First-principles data

Q: What does r2SCAN+rVV10 give for CsBe6Si9P15 (Cm)?
A: The magnetic moment is 0.00 μB per atom.

Task: estimate the r2SCAN+U result for CuNiVO4 (P-1).
Answer: largest atomic moment 1.68 μB, magnetisation 0.00 T and lead of parallel spins over the best other order -29 meV per magnetic atom

Q: What does PBEsol give for Ba2ZnHfGeO3 (P4/nmm)?
A: The density is 7.53 g/cm³, the energy above competing phases is 80 meV/atom and the states at Fermi level is 0.09 per eV per atom.

Q: What does r2SCAN give for the (10-12) Sc2CS surface (P63/mmc)?
A: The surface energy is 1.54 J/m².

Task: estimate the r2SCAN result for CsKBa5Nb8O26 (P4/mmm).
Answer: shear modulus 38 GPa and Young's modulus 95 GPa

Q: What does PBEsol give for the (10-11) surface of Zr3N4 (R-3m)?
A: The surface energy is 1.32 J/m².

Task: estimate the r2SCAN result for the (0001) surface of Y3Th2Sn3 (P63/mcm).
Answer: adsorption energy of whole CH4 in r2SCAN -0.13 eV

Q: What does r2SCAN give for NaCdAlP2 (P2/m)?
A: The density is 3.50 g/cm³, the energy above competing phases is 23 meV/atom and the cohesive energy is 3.05 eV/atom.

Task: estimate the HSE06 result for NaLi2Ge3SeS5 (P-1).
Answer: calculated least direct gap 2.90 eV and density 2.91 g/cm³

Task: estimate the r2SCAN+U result for TaVO5 (Pnma) (element: Li).
Answer: capacity on filling it with Li 84 mAh/g

Q: What does PBEsol, at the ground state's structure give for lanthanum fluorosulfide (LaSF) (P63/mmc)?
A: The estimated depth of Ce³⁺'s 5d level below the conduction band is 0.30 eV.

Q: What does HSE06 give for Cs7GeAs7S15 (P1)?
A: The calculated least direct gap is 2.84 eV.